TaNbCo4 (F-43m), -1.6% uniaxial strain along [001]; PET-OMat-S (machine-learned potential); strain energy per atom 2.629 meV/atom; stress along the uniaxial loading direction (positive for tension) -4.145 GPa
TiNbO4 (No. 31); MACE-MPA-0 (machine-learned potential); isotropic shear modulus μ (Hill approximation) 75.07 GPa; isotropic Young's modulus in the Voigt–Reuss–Hill (VRH) scheme 199.6 GPa; Poisson's ratio (Hill) 0.329; polycrystalline longitudinal sound velocity 7.737 km s⁻¹; shear sound speed (polycrystalline) 3.904 km s⁻¹; elastic-constant Debye temperature T_D 577.2 K
Gd3Al2P4 (No. 15); PBE+U; net magnetic moment μ 2.48 Bohr magnetons per atom
Zr6AlSiC4 (No. 187); PW91; density of electronic states g(E) within roughly 0.4 eV on either side of the Fermi level 0.288 states/eV per atom
GaAl4P4As (No. 160), under an applied pressure of 8 GPa; r2SCAN; average volume per atom 19.4 Å3/atom
Mg4Cd3O7 (R-3m); PBE; formation energy from the elements -1.94 eV per atom
YSc2AlN4 (P2/m), -3% uniaxial strain along [010]; PBEsol; maximum first-shell Sc–neighbour separation r_max 2.305 angstrom; mean lateral strain ε_lat 0.773 %
TaMoC2 (No. 164); PBE; density of electronic states g(E) within roughly 0.2 eV on either side of the Fermi level 0.583 states/eV per atom; ⟨v_F⟩ 3.793 10⁵ m/s; direction-averaged Drude plasma frequency 4.916 eV; free-carrier plasma energy in the ab plane 5.023 eV; intraband plasma frequency ω_p (E ∥ c) 4.696 eV; mean ρ_0 × λ over crystal directions 9.010 10⁻¹⁶ Ω m²